DFT results

Cu (copper) (space group Fm-3m), vacancy-mediated migration of titanium, replacing copper, with a copper-site vacancy as its partner; r2SCAN; Bader charge of Ti in the lowest-energy configuration: 1.41 e; local magnetic moment on Ti in the most stable configuration: 0.0 Bohr magnetons; relaxation volume in the lowest-energy state: 1.3 Å^3; shortest Ti-Cu distance in the lowest-energy state: 2.56 angstrom
interstitial F in amorphous In-Ga-Zn oxide (In:Ga:Zn = 4:1:1), at a site where it rests at charge -1 as a fluoride ion, with F bonded to In at 2.11 Å, In at 2.15 Å, In at 2.64 Å, Fermi level at the conduction band minimum, against ½F2; DD-PBE0 (remark: a learned potential made the glass; not checked against measurements; one site in one model); formation energy in charge state -1: -3.36 eV
wurtzite AlN doped with O (6.25% of anion sites), charge-compensated by cation vacancies (2.08% of cation sites), Al47N45O3 supercell, -2% biaxial strain in the (0001) film plane; r2SCAN+rVV10; V/N_cation: 20.10 Å^3; c/a lattice parameter ratio: 1.649; mean u parameter: 0.3768; mean biaxial stress (tension positive): -10.1 GPa
amorphous InGaZnO4 (cooled at 3 K/ps), O atom (bonded to 1 In and 3 Zn at 1.90 to 2.32 Å), defect-free, quenched sample 3; r2SCAN (remark: such values missed their lab check; a learned potential made the glass); NQCC C_Q for ¹⁷O: -1.42 MHz; electric field gradient asymmetry parameter: 0.26
RuO4(g) + 4 CH3CH(CH3)OH(g) → Ru(s) + 4 CH3C(CH3)O(g) + 4 H2O(g); ωB97M-V with measured sublimation enthalpies (remark: this method missed its lab check); enthalpy of reaction at 298 K: -7.29 eV
beryllium- and titanium-codoped wurtzite GaN, with 12.5% and 12.5% of cation sites occupied, respectively, fully relaxed Ga36Be6Ti6N48 supercell, one special quasi-random structure; r2SCAN+rVV10; effective coordination number around Ga: 4.0; average bond length l_av of Ga: 1.941 angstrom; effective coordination number around Ti: 3.9; average bond length l_av of Ti: 1.919 angstrom; effective coordination number around Be: 3.9; average bond length l_av of Be: 1.811 angstrom
5-layer stack of WS2 in AbA CaC AbA BaB AbA stacking, stacking written from the bottom layer up, anion sites capitalized; HSE06 on r2SCAN+rVV10 geometries (remark: not checked against measurements); average electrostatic potential at the atoms of layer 2 relative to those of layer 1 (layers numbered from the bottom): 54.5 mV; average electrostatic potential at the atoms of layer 3 relative to those of layer 2 (layers numbered from the bottom): -49.4 mV; average electrostatic potential at the atoms of layer 4 relative to those of layer 3 (layers numbered from the bottom): -0.7 mV; average electrostatic potential at the atoms of layer 5 relative to those of layer 4 (layers numbered from the bottom): -6.2 mV
elementary step BH2N(CH3)2* + * → N(CH3)2* + BH2* on W(110); harmonic transition-state theory on optB88-vdW//rev-vdW-DF2 (remark: the same calculation in rev-vdW-DF2 missed its lab check on barriers; the barrier may be too low, as DFT didn't follow the whole path); log10 of the rate constant of the forward reaction in s⁻¹ at 200 °C: 2.8; log10 of the rate constant of the forward reaction in s⁻¹ at 300 °C: 4.8; log10 of the rate constant of the forward reaction in s⁻¹ at 400 °C: 6.2; 300 °C reverse rate constant per site at unit coverages, log10(k/s⁻¹): 6.0; log10 of the reactive sticking probability at 300 °C: 0.0